First-principles data

| Formula | Space group | Theory | Enthalpy of formation [eV per atom] |
|---|---|---|---|
| Ir3Pt | P4/mmm, no. 123 | RPA@r2SCAN | 0.04 |
| ordered LiCd0.5Zn0.5P | R3m, no. 160 | rVV10 | -0.51 |
| CdAl4As4Te | R3m, no. 160 | PET-OMAD-S (machine-learned potential) | -0.37 |
| MoB3 | C2/m, no. 12 | GGA-PBEsol | -0.28 |
| Cd6SeTe5 | P3m1 | GGA-PBEsol | -0.40 |
| YAu2Sn | I4/mmm, no. 139 | GGA-PBEsol | -0.72 |
| Mn2PtGe | P4/mmm, no. 123 | r²SCAN | -0.38 |
| Si3Ge5 | Amm2 | HSE06 | 0.01 |
| RbY2TlSe4 | P-6m2, no. 187 | SCAN+rVV10 | -1.79 |
| LuScN2 | C2/m, no. 12 | SevenNet-0 (machine-learned potential) | -1.92 |
| MgLuZn | P-62m | PET-OMat-S (machine-learned potential) | -0.24 |
| Cs2InBr5 | P4/mmm, no. 123 | PBEsol+D3(BJ) | -1.62 |